DFT results

When a (100) slab of Mg2LaSnGe in #107 (13.2 Å thick film) is calculated with PBEsol, the calculated band gap is 0.0 eV.
When arsenic incorporated on the sulfur sublattice (AsS) (site 2 of 3) in NbW2S3Te3 in #8 (1 in every 9 substituted) is calculated with BEEF-vdW (remark: doubtful: it includes the strain energy of another functional's geometry), the substitution energy is 1.6 eV.
When a (101) slab of Fe4Al3 in #139 (8.7 Å thick film) is calculated with HSE06 (remark: doubtful: it includes the strain energy of another functional's geometry), the surface energy is 1.8 J/m².
We ran r2SCAN on a neutral hydrogen-site vacancy (VH) (site 2 of 2) in Cs2PdH4 in #136 (supercell size: 28 atoms) and found that its net spin moment of the cell is 1 μB and its largest spin moment on one atom is 0.320 μB.
When the (110) surface of Sc4TiIn5 in P4/mmm (4.4 Å film) is calculated with r2SCAN, the density of states within about 0.2 eV of the Fermi level is 0.521 states/eV per atom, the spin polarisation near the Fermi level is 21.88 % and the largest spin moment on one atom is 1.141 μB.
We ran HSE06 on InAlB2N4 in #6 and found that its calculated widest gap near the Fermi level is 3.498 eV and its calculated gap between filled and empty levels is 3.498 eV.
We ran r2SCAN on a (10-10) slab of Mg3RhCu2In3 in #189 (6.6 Å thick film) and found that its mean distance to the nearest neighbour is 2.664 Å, its distance between the film's outermost nuclei is 5.199 Å and its shortest distance between two atoms is 2.599 Å.
We ran r2SCAN on BaMo2O6 in #162 and found that its energy of formation is -2.4 eV per atom.
We ran HSEsol on a neutral titanium-site vacancy (VTi) in TiTaNi2Si2 in #38 (supercell size: 24 atoms) and found that its density of states within about 0.4 eV of the Fermi level is 0.475 states/eV per atom.
When Co substituting for Ni in Sc5Ni2Sn in Fmmm (1 in 8) is calculated with HSE06, the density of states within about 0.4 eV of the Fermi level is 0.682 states/eV per atom.
When BaBi2O6 in #162 is calculated with LDA, the mean electron mass is 0.42 electron masses.
When Au substituting for Ni in Y5NiPb3 in P63/mcm (1 in 4) is calculated with r2SCAN, the density of states within about 0.4 eV of the Fermi level is 0.672 states/eV per atom.